Q: What does DFT-r2SCAN give for a (100)-oriented Ti5Te4 surface (I4/m) (outermost layer Te, subsurface Ti)?
A: The local magnetic moment of the topmost Ti atoms is 1.31 μ_B.

Task: estimate the DFT-r2SCAN result for the (100) surface of SmCrB4 (Pbam) (ending in B over B and SmCrB) (remark: 4f moments left out).
Answer: local magnetic moment of the topmost Cr atoms 1.34 μ_B

Q: What does DFT-r2SCAN give for a (211)-oriented DyCrB4 surface (Pbam) (outermost layer DyCrB4, subsurface DyCrB4) (remark: 4f moments left out)?
A: The local magnetic moment of the topmost Cr atoms is 2.27 μ_B.

Task: estimate the r2SCAN+U result for a (001)-oriented ZrVO4 surface (P2/c) (outermost layer O, subsurface O and ZrV).
Answer: local magnetic moment of the topmost V atoms 0.72 μ_B

Task: estimate the r2SCAN+U result for a (01-12)-oriented CuNiF6 surface (R-3) (outermost layer half a layer of F, subsurface 2 F and CuNi).
Answer: local magnetic moment of the topmost Ni atoms 2.09 μ_B and local magnetic moment of the topmost Cu atoms 1.11 μ_B

Q: What does DFT-r2SCAN give for a (100)-oriented YMg2Co surface (P-1) (outermost layer Mg, subsurface Y)?
A: The local magnetic moment of the topmost Co atoms is 1.49 μ_B.

Task: estimate the DFT-r2SCAN result for a (103)-oriented MnCo2Ga3 surface (P4/mmm) (outermost layer MnCoGa2, subsurface CoGa).
Answer: local magnetic moment of the topmost Co atoms 1.57 μ_B and local magnetic moment of the topmost Mn atoms 3.84 μ_B

Task: estimate the r2SCAN+rVV10 result for a (001)-oriented silver(II) hexafluoroantimonate surface (P-1) (outermost layer F, subsurface F and SbF) (remark: The electron affinity lies outside the usual range, so it may be wrong).
Answer: local magnetic moment of the topmost Ag atoms 0.62 μ_B

Q: What does r2SCAN+U give for a (110)-oriented Ba4Y2Fe2O11 surface (Pmc2_1) (outermost layer O, subsurface 2 O)?
A: The local magnetic moment of the topmost Fe atoms is 2.98 μ_B.

Task: estimate the DFT-r2SCAN result for a (114)-oriented Mn3Co surface (I4/mmm) (outermost layer Mn3Co, subsurface Mn3Co).
Answer: local magnetic moment of the topmost Mn atoms 3.75 μ_B and local magnetic moment of the topmost Co atoms 1.73 μ_B

Q: What does DFT-r2SCAN give for a (010)-oriented Fe3Ge4 surface (C2/m) (outermost layer Fe3Ge4, subsurface Fe3Ge4)?
A: The local magnetic moment of the topmost Fe atoms is 2.69 μ_B.

Q: What does DFT-r2SCAN give for a (0001)-oriented MnNb4S8 surface (P6_3/mmc) (outermost layer half a layer of Mn, subsurface 4 S)?
A: The local magnetic moment of the topmost Mn atoms is 4.00 μ_B.

Q: What does r2SCAN+U give for a (110)-oriented FeHfSbO6 surface (P4_2nm) (outermost layer 3 O, subsurface Fe2Hf2Sb2O6)?
A: The local magnetic moment of the topmost Fe atoms is 3.86 μ_B.

Task: estimate the DFT-r2SCAN result for a (110)-oriented LuCu2O4 surface (C2/c) (outermost layer half a layer of Cu, subsurface LuO).
Answer: local magnetic moment of the topmost Cu atoms 0.32 μ_B

Task: estimate the DFT-r2SCAN result for the (10-1) surface of Ag3F8 (P21/c) (ending in AgF3 over half a plane of F and Ag).
Answer: local magnetic moment of the topmost Ag atoms 0.00 μ_B

Task: estimate the DFT-r2SCAN result for a (111)-oriented Heusler Co2MnSb surface (outermost layer half a layer of Mn, subsurface Co).
Answer: local magnetic moment of the topmost Mn atoms 3.85 μ_B and local magnetic moment of the topmost Co atoms 1.38 μ_B

Q: What does DFT-r2SCAN give for a (101)-oriented L10 platinum manganese surface (outermost layer MnPt, subsurface MnPt)?
A: The local magnetic moment of the topmost Mn atoms is 4.21 μ_B.

Q: What does DFT-r2SCAN give for the (001) surface of Gd5Ru2 (C2/c) (ending in GdRu over Gd)?
A: The local magnetic moment of the topmost Ru atoms is 0.43 μ_B and the local magnetic moment of the topmost Gd atoms is 7.10 μ_B.

Task: estimate the r2SCAN+U result for a (100)-oriented pyroxene NaGe2VO6 surface (outermost layer half a layer of NaV, subsurface O).
Answer: local magnetic moment of the topmost V atoms 1.42 μ_B

Task: estimate the DFT-r2SCAN result for the (201) surface of TlEuMo2O8 (P4/nnc) (ending in O (out of Mo2O2) over Tl (out of TlEu), O, half a plane of Mo2O2, O, O, Eu (out of TlEu), O, O, O, Mo2O (out of Mo2O2) and O).
Answer: local magnetic moment of the topmost Eu atoms 5.99 μ_B

Task: estimate the r2SCAN+rVV10 result for a (20-21)-oriented SrMn2Sb2 surface (P-3m1) (outermost layer half a layer of Sr, subsurface Mn).
Answer: local magnetic moment of the topmost Mn atoms 4.18 μ_B

Q: What does DFT-r2SCAN give for a (110)-oriented cubic europium(II) fluoride surface (outermost layer EuF2, subsurface EuF2)?
A: The local magnetic moment of the topmost Eu atoms is 6.74 μ_B.

Q: What does DFT-r2SCAN give for a (001)-oriented MgGa2V3O8 surface (C2/m) (outermost layer half a layer of Mg, subsurface Ga)?
A: The local magnetic moment of the topmost V atoms is 1.41 μ_B.

Q: What does r2SCAN+U give for the (001) surface of Fe2O2(TeO3) (P21/c) (ending in O over O and Fe)?
A: The local magnetic moment of the topmost Fe atoms is 3.70 μ_B.

Task: estimate the DFT-r2SCAN result for a (001)-oriented SrMnCuGe2 surface (I-4m2) (outermost layer half a layer of Sr, subsurface Ge).
Answer: local magnetic moment of the topmost Mn atoms 3.63 μ_B

Q: What does DFT-r2SCAN give for a (101)-oriented CaCuRhO4 surface (Imma) (outermost layer half a layer of Cu, subsurface Ca)?
A: The local magnetic moment of the topmost Cu atoms is 0.36 μ_B.

Q: What does r2SCAN+rVV10 give for the (110) surface of CsCuBr3 (C2221) (ending in Cs over Br)?
A: The local magnetic moment of the topmost Cu atoms is 0.38 μ_B.

Task: estimate the DFT-r2SCAN result for a (10-11)-oriented hexagonal Mn3Ge surface (outermost layer 2 Mn, subsurface MnGe).
Answer: local magnetic moment of the topmost Mn atoms 3.96 μ_B

Task: estimate the r2SCAN+rVV10 result for a (110)-oriented C10H10N8Ni surface (P-1) (outermost layer H, subsurface half a layer of C6H4N6, C, HN, C, H, Ni, H, N, CHN, H, CH, C3HN2, C3HN2, CH, H, CHN, N, H, Ni, H, C, HN, C, H, C6H4N6, H, C and N).
Answer: local magnetic moment of the topmost Ni atoms 0.02 μ_B

Q: What does DFT-r2SCAN give for a (100)-oriented Hf2MnCo surface (P4/mmm) (outermost layer half a layer of Hf, subsurface MnCo)?
A: The local magnetic moment of the topmost Co atoms is 0.96 μ_B.

Task: estimate the r2SCAN+rVV10 result for the (20-1) surface of CrTa2Se6 (C2/m) (ending in 3 Se over CrTa2).
Answer: local magnetic moment of the topmost Cr atoms 2.71 μ_B

Task: estimate the r2SCAN+U+rVV10 result for the (010) surface of Fe3(PO4)2·8H2O (C2/m) (ending in 2 H over 2 O and 2 H).
Answer: local magnetic moment of the topmost Fe atoms 3.47 μ_B